{"formula": "Y-doped wurtzite Al0.83Sc0.17N with Y on 4.17% of cation sites", "case": "fully relaxed, single Al38Sc8Y2N48 SQS", "xc": "GGA-PBEsol", "remark": "the same calculation in r2SCAN+rVV10 missed its lab check", "high-frequency relative permittivity ε_∞ perpendicular to c": 5.15, "ε_∞,∥": 5.36}
{"formula": "Sc-doped wurtzite GaN with Sc on 41.7% of cation sites", "case": "fully relaxed, single Ga28Sc20N48 SQS", "xc": "GGA-PBEsol", "remark": "the same calculation in r2SCAN+rVV10 missed its lab check", "high-frequency relative permittivity ε_∞ perpendicular to c": 6.32, "ε_∞,∥": 6.56}
{"formula": "Lu-doped wurtzite GaN with Lu on 33.3% of cation sites", "case": "(0001) film, +1% biaxial strain, one Ga32Lu16N48 SQS", "xc": "r2SCAN+rVV10", "remark": "this method missed its lab check", "high-frequency relative permittivity ε_∞ perpendicular to c": 5.86, "ε_∞,∥": 5.98}
{"formula": "(Mg, Hf)-codoped w-GaN with Mg on 25% and Hf on 25% of cation sites", "case": "fully relaxed, single Ga24Mg12Hf12N48 SQS", "xc": "r2SCAN+rVV10", "remark": "this method missed its lab check", "high-frequency relative permittivity ε_∞ perpendicular to c": 5.57, "ε_∞,∥": 5.79}
{"formula": "In-doped wurtzite AlN with In on 25% of cation sites, confined to alternate (0001) planes", "case": "Al36In12N48 supercell, cell shape and volume relaxed to zero stress", "xc": "HSE", "remark": "the same calculation in r2SCAN+rVV10 missed its lab check", "high-frequency relative permittivity ε_∞ perpendicular to c": 4.62, "ε_∞,∥": 4.84}
{"formula": "wurtzite AlN with In on 33.3% of the cation sites", "case": "stress-free, one quasi-random Al32In16N48 cell", "xc": "r²SCAN", "remark": "the same calculation in r2SCAN+rVV10 missed its lab check", "high-frequency relative permittivity ε_∞ perpendicular to c": 5.00, "ε_∞,∥": 5.22}
{"formula": "wurtzite AlN with substitutional Be (4.17% of cations) and substitutional O (4.17% of anions)", "case": "fully relaxed, single Al46Be2N46O2 SQS", "xc": "LDA", "remark": "the same calculation in r2SCAN+rVV10 missed its lab check", "high-frequency relative permittivity ε_∞ perpendicular to c": 4.39, "ε_∞,∥": 4.60}
{"formula": "Cr-doped wurtzite AlN with Cr on 4.17% of cation sites", "case": "fully relaxed, single Al46Cr2N48 SQS", "xc": "r²SCAN", "remark": "the same calculation in r2SCAN+rVV10 missed its lab check", "high-frequency relative permittivity ε_∞ perpendicular to c": 4.41, "ε_∞,∥": 4.59}
{"formula": "(In, Gd)-codoped w-AlN with In on 16.7% and Gd on 16.7% of cation sites", "case": "fully relaxed, single Al32In8Gd8N48 SQS", "xc": "HSE", "remark": "the same calculation in r2SCAN+rVV10 missed its lab check", "high-frequency relative permittivity ε_∞ perpendicular to c": 4.99, "ε_∞,∥": 5.13}
{"formula": "(Ca, Zr)-codoped w-AlN with Ca on 16.7% and Zr on 16.7% of cation sites", "case": "(0001) film, 0% biaxial strain, one Al32Ca8Zr8N48 SQS", "xc": "r²SCAN", "remark": "the same calculation in r2SCAN+rVV10 missed its lab check", "high-frequency relative permittivity ε_∞ perpendicular to c": 5.08, "ε_∞,∥": 5.23}
{"formula": "Sc-doped wurtzite AlN with Sc on 41.7% of cation sites", "case": "(0001) film, -1% biaxial strain, one Al28Sc20N48 SQS", "xc": "r²SCAN", "remark": "the same calculation in r2SCAN+rVV10 missed its lab check", "high-frequency relative permittivity ε_∞ perpendicular to c": 5.10, "ε_∞,∥": 5.34}
{"formula": "wurtzite GaN with Be on 12.5% of the cation sites and Hf on 12.5% of the cation sites", "case": "stress-free, one quasi-random Ga36Be6Hf6N48 cell", "xc": "HSE", "remark": "the same calculation in r2SCAN+rVV10 missed its lab check", "high-frequency relative permittivity ε_∞ perpendicular to c": 5.32, "ε_∞,∥": 5.50}
{"formula": "(Be, Hf)-codoped w-AlN with Be on 25% and Hf on 25% of cation sites", "case": "fully relaxed, single Al24Be12Hf12N48 SQS", "xc": "r²SCAN", "remark": "the same calculation in r2SCAN+rVV10 missed its lab check", "high-frequency relative permittivity ε_∞ perpendicular to c": 5.14, "ε_∞,∥": 5.42}
{"formula": "(Zn, Ti)-codoped w-GaN with Zn on 8.33% and Ti on 8.33% of cation sites", "case": "(0001) film, +2% biaxial strain, one Ga40Zn4Ti4N48 SQS", "xc": "GGA-PBEsol", "remark": "the same calculation in r2SCAN+rVV10 missed its lab check", "high-frequency relative permittivity ε_∞ perpendicular to c": 6.46, "ε_∞,∥": 6.74}
{"formula": "Gd-doped wurtzite AlN with Gd on 16.7% of cation sites", "case": "fully relaxed, single Al40Gd8N48 SQS", "xc": "HSE", "remark": "the same calculation in r2SCAN+rVV10 missed its lab check", "high-frequency relative permittivity ε_∞ perpendicular to c": 4.68, "ε_∞,∥": 4.80}
{"formula": "Sc-doped wurtzite AlN with Sc on 20.8% of cation sites", "case": "fully relaxed, single Al38Sc10N48 SQS", "xc": "LDA", "remark": "the same calculation in r2SCAN+rVV10 missed its lab check", "high-frequency relative permittivity ε_∞ perpendicular to c": 5.03, "ε_∞,∥": 5.28}
{"formula": "(Sr, Ge)-codoped w-AlN with Sr on 4.17% and Ge on 4.17% of cation sites", "case": "fully relaxed, single Al44Sr2Ge2N48 SQS", "xc": "HSE", "remark": "the same calculation in r2SCAN+rVV10 missed its lab check", "high-frequency relative permittivity ε_∞ perpendicular to c": 4.27, "ε_∞,∥": 4.42}
{"formula": "wurtzite AlN with Ga on 4.17% of the cation sites and Lu on 4.17% of the cation sites", "case": "stress-free, one quasi-random Al44Ga2Lu2N48 cell", "xc": "r²SCAN", "remark": "the same calculation in r2SCAN+rVV10 missed its lab check", "high-frequency relative permittivity ε_∞ perpendicular to c": 4.34, "ε_∞,∥": 4.51}
{"formula": "Sc-doped wurtzite GaN with Sc on 50% of cation sites", "case": "(0001) film, -3% biaxial strain, one Ga24Sc24N48 SQS", "xc": "GGA-PBEsol", "remark": "the same calculation in r2SCAN+rVV10 missed its lab check", "high-frequency relative permittivity ε_∞ perpendicular to c": 6.31, "ε_∞,∥": 6.56}
{"formula": "La-doped wurtzite Al0.83Sc0.17N with La on 4.17% of cation sites", "case": "fully relaxed, single Al38Sc8La2N48 SQS", "xc": "r²SCAN", "remark": "the same calculation in r2SCAN+rVV10 missed its lab check", "high-frequency relative permittivity ε_∞ perpendicular to c": 4.84, "ε_∞,∥": 4.97}
{"formula": "(Zn, Zr)-codoped w-AlN with Zn on 16.7% and Zr on 16.7% of cation sites", "case": "(0001) film, +1% biaxial strain, one Al32Zn8Zr8N48 SQS", "xc": "GGA-PBEsol", "remark": "the same calculation in r2SCAN+rVV10 missed its lab check", "high-frequency relative permittivity ε_∞ perpendicular to c": 5.76, "ε_∞,∥": 6.01}
{"formula": "(Be, Sn)-codoped w-AlN with Be on 16.7% and Sn on 16.7% of cation sites", "case": "fully relaxed, single Al32Be8Sn8N48 SQS", "xc": "r²SCAN", "remark": "the same calculation in r2SCAN+rVV10 missed its lab check", "high-frequency relative permittivity ε_∞ perpendicular to c": 4.77, "ε_∞,∥": 4.99}
{"formula": "wurtzite AlN with Ca on 8.33% of the cation sites and Zr on 8.33% of the cation sites", "case": "(0001) film at -1% biaxial strain, one quasi-random Al40Ca4Zr4N48 cell", "xc": "GGA-PBEsol", "remark": "the same calculation in r2SCAN+rVV10 missed its lab check", "high-frequency relative permittivity ε_∞ perpendicular to c": 5.10, "ε_∞,∥": 5.37}
{"formula": "La-doped wurtzite Al0.75Sc0.25N with La on 8.33% of cation sites", "case": "(0001) film, +3% biaxial strain, one Al32Sc12La4N48 SQS", "xc": "r²SCAN", "remark": "the same calculation in r2SCAN+rVV10 missed its lab check", "high-frequency relative permittivity ε_∞ perpendicular to c": 5.30, "ε_∞,∥": 5.47}